| compound | symmetry | case | method | remark | result |
|---|---|---|---|---|---|
| cyclo[CCHCHCHCH] adsorbate on the Si-terminated (111) surface of NiSi$_2$ | - | - | rev-vdW-DF2 | - | q$_{ads}$ (Bader) -1.63 e; work function change upon adsorption at one adsorbate per 1.15 nm² -0.38 eV; highest harmonic wavenumber of the adsorbate 3120 1/cm |
| amorphous InGaZnO4 (cooled at 3 K/ps) | - | O atom (bonded to 1 In, 1 Ga and 1 Zn at 1.87 to 2.12 Å), defect-free, quenched sample 5 | HSE06 on r2SCAN geometries | such values missed their lab check; a learned potential made the glass | C_Q (e²qQ/h) of ¹⁷O 4.28 MHz |
| ZrO$_2$ (polar orthorhombic, No. 29) doped with Gd and Ta on 12.5% and 12.5% of the cation sites respectively | - | stress-free, one quasi-random Zr24Gd4Ta4O64 cell, uniform polarization reversal through the tetragonal structure | HSE06 on r2SCAN+rVV10 geometries | 4f levels left out | calculated band gap (at the transition state) 5.35 eV |
| α-aluminum(III) oxide | No. 167 | N$_{\mathrm{O}}$–Va$_{\mathrm{O}}$ complex, charge 0, spin 1/2, about C1 symmetry | DD-PBE0 on HSE06 geometries | - | total aluminum spin population 0.67 electrons; total nitrogen spin population 0.06 electrons; total oxygen spin population 0.27 electrons |
| the reaction CHCHCCCHCHCC* → CCCHCHCC* + C2H2* on Al/Ir-terminated IrAl(110) | - | - | harmonic transition-state theory on RPBE//rev-vdW-DF2 | - | log10(k$_f$/s⁻¹) at 200 °C -1.7; log10(k$_f$/s⁻¹) at 300 °C 0.9; log10(k$_f$/s⁻¹) at 400 °C 2.7; log10 of the reverse rate constant in s⁻¹ at 300 °C, per site at unit coverages 1.0 |
| amorphous In-Ga-Zn oxide (In:Ga:Zn = 1:3:2) | - | Ga atom (bonded to 4 O; 3.97 Å from the defect) at interstitial H (charge +1; as a hydroxyl; nearest metals Zn at 2.4 Å, Zn at 2.5 Å, In at 2.6 Å, Zn at 2.7 Å and Zn at 3.0 Å) | HSE06 on r2SCAN geometries | such values missed their lab check; a learned potential made the glass; the sign means little, as η is near 1 | ⁷¹Ga quadrupole coupling constant (C_Q) -18.1 MHz |
| zinc-blende gallium monoarsenide | No. 216 | Y$_{\mathrm{Ga}}$, with the pure elements as reservoirs | rev-vdW-DF2 with HSE06 band edges | not checked against measurements | formation energy for E$_F$ in the middle of the band gap -0.05 eV; most stable charge state with the Fermi level at midgap 0.00 e |
| monoanion [Cu(C$_3$H$_2$O$_4$)(H$_2$O)$_2$]⁻ in water solution | - | T-shaped, singlet, ligand bound by 1 carboxyl O; ligand, in any protonation state: malonate | ωB97M-V/SMD//B3LYP-D4 with no outer waters | - | Cu IAO atomic charge 0.71 e; intrinsic atomic orbital charge on the malonate ligand -1.76 e; average net charge per water ligand from IAO population analysis 0.02 e; IAO charge on the most positive H 0.441 e |
| surface reaction CH$_3$CHC* → CH$_2$CHC* + H* on the Si-terminated PtSi(011) surface (axes b < a < c) | - | - | harmonic transition-state theory on r2SCAN+rVV10//rev-vdW-DF2 | the same calculation in rev-vdW-DF2 missed its lab check on barriers | log10 of the reverse rate constant in s⁻¹ at 300 °C, per site at unit coverages -0.5 |
| the reaction SiHI2* → SiI2* + H* on Si-terminated TaSi2(10-12) | - | - | r2SCAN+rVV10//rev-vdW-DF2 | not checked against measurements | ΔE of reaction with adsorbates at infinite separation -0.22 eV |
| amorphous indium gallium zinc oxide with an atomic ratio of In:Ga:Zn = 3:1:1 | - | O atom (bonded to 2 In, 1 Ga and 1 Zn at 1.85 to 2.30 Å), defect-free, quenched sample 4 | r2SCAN with semicore states | such values missed their lab check; a learned potential made the glass | C_Q (e²qQ/h) of ¹⁷O -3.16 MHz |
| the gas-phase ion-pair formation e⁻ + AlMe2(PH3) → AlMe(PH3)⁺ + CH3⁻ + e⁻ | - | - | PBE0-D3(BJ)//ωB97X-D3(BJ) | not checked against measurements | thermodynamic energy threshold E$_{thr}$ at 0 K 8.85 eV |
| aqueous cleavage of the Si-Si bond of SiH3-SiH3 (a cluster model of silicon) by HO2⁻ (keeping its O-O bond) | - | 3 further explicit waters, etchant at 1 mol/L, associative path | ωB97M-V/C-PCM//B3LYP-D4 | this method missed its lab check | free energy of activation ΔG$_{act}$ (25 °C, max. rise from reactants or any prior minimum) 48.3 kJ mol⁻¹; log10 of the pseudo-first-order Eyring rate constant per bond in s⁻¹ at 25 °C and 1 mol/L etchant 4.3 |
| adsorbate-free Rh (111) facet | - | O atom (in O3Ru; bonded to Ru) of reacted RuO4 (split into O3Ru (on Rh) and O (on Rh)), coverage 1.01 per nm² | r2SCAN ΔSCF on r2SCAN+rVV10 geometries | not checked against measurements; other products may be lower | O 1s binding energy plus the adsorbate-free surface's work function minus the 1s binding energy of O bonded to Ru in gaseous RuO$_4$ -4.94 eV; O 1s XPS shift due to initial-state effects, relative to Ru-bound O in RuO$_4$ vapor, after adding the work function of the surface without adsorbate -1.37 eV; core-hole screening part of the O 1s CLS relative to O bonded to Ru in an isolated RuO$_4$ molecule, with the pre-adsorption surface work function added to the binding energy -3.57 eV |
| Ba-substituted polar orthorhombic ZrO$_2$ with Ba on 6.25% of cation sites and 3.12% of the O sites vacant to compensate it | - | (111) film at -2% biaxial strain, one quasi-random Zr30Ba2O62 cell | r2SCAN+rVV10 | - | effective coordination number (ECN) of Ba 6.8; average bond length of Ba 2.596 Å; effective coordination number (ECN) of Zr 6.5; average bond length of Zr 2.126 Å; effective coordination number (ECN) of O 3.2; average bond length of O 2.127 Å |
| otherwise H-covered Si(111) | - | reaction SiH3Cl(g) → SiH2Cl* + H* (dissociative adsorption) at two neighbouring top atoms (bare Si and bare Si), 1.15 nm² cell | RPBE//r2SCAN+rVV10 | r2SCAN+rVV10 missed its lab check on barriers | E$_a$ from the adsorbed state 0.00 eV; E$_{TS}$ − E(separated reactants) 0.15 eV; reverse reaction barrier 2.13 eV; overall energy barrier (largest rise from any state to a later one) 0.15 eV |
| C at the Σ17 (530)[001] symmetric tilt boundary in bcc Mo | - | substituting on the most compressed Mo site, one solute atom per 0.87 nm² | DFT (r2SCAN) | this method missed its lab check | E$_{seg}$ vs. interstitial solute in bulk Mo (E$_{seg}$ < 0: segregation favored) -0.52 eV |
| bare Ru(0001) | - | band of the symmetric N-C stretch of CH3 bonded to N (mixed with the rock of CH3 bonded to N; 4 modes per cell) at the reacting site after the step Hf(NMe2)4 → Hf(NMe2)3* + NMe2*, 1.0 nm² cell | DFT (PBEsol) | such values missed their lab check in r2SCAN+rVV10; the product may have lower forms | intensity-weighted centroid of the harmonic frequencies 954 1/cm |
| Al$_{0.75}$Sc$_{0.25}$N:La (2.08 cat%), layered hexagonal structure with the layers fixed flat | - | stress-free, one quasi-random Al35Sc12LaN48 cell | r2SCAN+rVV10 | - | effective coordination number (ECN) of N 4.5; average bond length of N 2.001 Å |
| D022-Ga$_3$Ti | - | - | LAK | not checked against measurements | A$_{FS}$ (sum of spin-up and spin-down) 21.3 Å⁻²; average Fermi velocity 7.05 ×10⁵ m/s; g(E$_F$), electronic density of states per atom at the Fermi level 0.312 states/(eV atom) |
| IrF$_6$ on the (111) surface of iridium precovered with 15.5 zinc atoms per nm² | - | 1.03 nm² cell | optB88-vdW//rev-vdW-DF2 | the same calculation in rev-vdW-DF2 missed its lab check on clean surfaces; it binds differently on the clean surface | adsorption energy difference from the bare surface (positive if weaker) -1.34 eV |
| intermediate in the aqueous oxidation of the Si-C bond of SiF3-CH3 (a cluster model of a low-k organosilicate) by peracetic acid | - | 3 further explicit waters, etchant at 1 mol/L, multistep oxidation; at this point: adduct | ωB97M-V/SMD//B3LYP-D4 | - | Wiberg bond index (WBI) for the Si-C bond to the departing group 0.74; intrinsic atomic orbital partial charge on the central silicon atom 1.84 e; IAO partial charge of the leaving carbon atom -0.92 e |
| amorphous In-Ga-Zn oxide (In:Ga:Zn = 1:3:6) | - | Zn atom (bonded to 3 O; to 4 O without the defect; 2.12 Å from the defect) at an O vacancy (charge 0; the missing O was bonded to 2 Ga and 2 Zn; nearest metals Ga at 1.4 Å, Ga at 1.6 Å, Zn at 2.1 Å, Zn at 2.5 Å and Zn at 3.3 Å) | DFT (r2SCAN) | not checked against measurements; a learned potential made the glass; with the core hole its sign may differ | initial-state Zn 1s core-level shift (CLS) from the mean Zn binding energy in the defect-free film 0.28 eV; initial-state Zn 1s core-level shift (CLS) from the same atom's binding energy in the pristine structure 0.60 eV |
| amorphous indium gallium zinc oxide with an atomic ratio of In:Ga:Zn = 3:1:2 | - | Zn atom (bonded to 4 O; to 5 O without the defect; 3.85 Å from the defect) at an O vacancy holding two H (charge 0; as two H on metals; the missing O was bonded to 2 In, 1 Ga and 1 Zn; nearest metals In at 2.1 Å, In at 2.1 Å, Ga at 2.3 Å, Zn at 2.8 Å and Ga at 3.3 Å) | LAK on r2SCAN geometries | such values missed their lab check; a learned potential made the glass; includes a lasting rearrangement of the glass | ⁶⁷Zn quadrupolar coupling constant C_Q -23.1 MHz |